First-principles data

With r²SCAN + spin-orbit coupling, we obtain for AgRhF6 [No. 225] an orbital magnetic moment of silver with spins along [1 −1 −1] of 0.020 μB, an orbital magnetic moment of rhodium with spins along [1 −1 −1] of 0.060 μB, an orbital magnetic moment of fluorine with spins along [1 −1 −1] of 0.005 μB, an orbital magnetic moment of silver with spins along [110] of 0.036 μB, an orbital magnetic moment of rhodium with spins along [110] of 0.153 μB and an orbital magnetic moment of fluorine with spins along [110] of 0.012 μB.